With B3LYP, we obtain for the (11-20) face of GaInAsSb in #156 (10.7-Å-thick slab) a conduction band minimum below the vacuum level of 3.58 eV.